Simulation summary

Formula  Space group  Case  Method  Remark  Result
Mg-segregated Mo(110)/Ru(0001) coincidence interface  -  most stable site, one solute atom per 1.05 nm², matched at 15:16 surface cells, rotated by 24.7°, Ru strained by 3% and 0.9%  r²SCAN  an idealized interface, with no sites tried inside the Ru  shortest Mg-Ru distance from the solute 2.50 Å; shortest Mg-Mo distance from the solute 2.71 Å; Bader charge of the Mg solute 1.55 e; volume of the Voronoi polyhedron around the Mg solute 16.6 Å^3
BHN(CH₃)₂ adsorbed on the Mo (321) facet  -  -  optB88-vdW//rev-vdW-DF2  the same calculation in rev-vdW-DF2 missed its lab check  ΔEf [BH₃(g)/NH₃(g)/CH₄(g)/H₂(g) reference] -1.66 eV
HfCp2Me2 adsorbed on Ru(0001), with a full layer of H in fcc hollows  -  coverage 0.99 per nm², intact  r²SCAN+rVV10  -  surface preparation energy (distortion to the adsorption geometry) 0.00 eV; adsorbate preparation energy 0.00 eV; interaction energy of the deformed adsorbate and surface -0.71 eV; adsorption energy contribution from nonlocal vdW correlation -0.61 eV
single As-for-Ru substitution in the terminating Al/Ru plane of RuAl(110)  -  -  BEEF-vdW on rescaled rev-vdW-DF2 geometries  the same calculation in rev-vdW-DF2 missed its lab check on pure metals  ΔE for host + AsH₃(g) → host with As in place of one Ru + 3/2 H₂(g) + Ru(s) -1.36 eV; solute segregation energy (zero at the corresponding site 4.2 Å deep, negative where this site is more stable) -2.03 eV
Rh-on-Rh(111) thermal ALD with (C2H5C5H4)Rh(CO)2 dosed before (CH₃)₂NNH₂ in each cycle  -  doses: 10 Pa for 2 s then 100 Pa for 10 s, with 5 s purges  a mean-field microkinetic model on optB88-vdW//rev-vdW-DF2 (worse than guessing on published processes)  this model missed its lab check; the model has no sink for the precursor's carbon, so any that stays limits growth; no growth of Rh, with solid C favoured; that may be false, as this functional puts deposition too far uphill; not yet steady  net Rh loading per cycle at T = 100 °C 0.027 atoms/nm²
cubic gallium(III) antimonide  -  300 K, relaxation-time approximation  PBEsol (partly with r²SCAN force constants) + Boltzmann transport (3- and 4-phonon and isotope scattering)  the host's gap nearly or wholly closes in this functional  phonon frequency at 10% thermal conductivity accumulation 0.40 THz; phonon frequency at 50% thermal conductivity accumulation 1.1 THz; phonon frequency at 90% thermal conductivity accumulation 2.2 THz
reaction [GaCl(H₂O)₅]²⁺ ⇌ [GaCl(OH)(H₂O)₄]⁺ + H⁺ in aqueous solution  -  -  ωB97M-V/C-PCM//B3LYP-D4 with no outer waters and a literature proton hydration energy  the same calculation in ωB97M-V/SMD missed its lab check  −log Ka at 25 °C -7.8
the gas-phase reaction CH3CHNH → CH2CHNH + H  -  -  r²SCAN-D4//PBE0-D3(BJ)  not checked against measurements  298 K enthalpy of reaction 359.0 kJ mol⁻¹
Cu  Fm-3m  (7 7 -1) surface, unreconstructed, vicinal to (110)  r²SCAN+rVV10 on rescaled PBEsol geometries  not checked against measurements  vacuum work function 4.5 eV
a-GaZnO (Ga:Zn = 1:1)  -  O vacancy (charge +1; the missing O was bonded to 1 Ga and 2 Zn; nearest metals Ga at 1.6 Å, Zn at 1.9 Å, Zn at 1.9 Å, Zn at 3.4 Å and Zn at 3.5 Å)  LAK on r²SCAN geometries  not checked against measurements; a learned potential made the glass; this form is never the stable one in HSE06  overall ESR hyperfine broadening from In, Ga and H nuclei (standard deviation σ) 26.0 mT; standard deviation of the full EPR spectrum due to In, Ga and H hyperfine splittings excluding the largest-contributing nucleus 4.9 mT; spin delocalization (participation ratio, fraction of the ~160-atom cell) 0.073
reaction Ni(CO)₂(N₂)(g) + e⁻ → Ni(CO)(N₂)⁺(g) + CO(g) + 2e⁻  -  -  r²SCAN-D4//ωB97X-D3(BJ)  not checked against measurements; the double hybrid and the other functionals disagree  thermochemical threshold Eth(0 K) 9.78 eV
amorphous InGaZnO4 of low density (5.24 g/cm³)  -  O atom (bonded to 3 In and 1 Zn; 3.58 Å from the defect) at interstitial H (charge -1; as H on metal; nearest metals In at 1.8 Å, In at 2.9 Å, Zn at 3.3 Å, In at 3.4 Å and Zn at 3.5 Å)  HSE06 on r²SCAN geometries  such values missed their lab check; a learned potential made the glass; usually not the lowest form at this charge  nuclear quadrupole coupling constant C_Q of ¹⁷O 3.19 MHz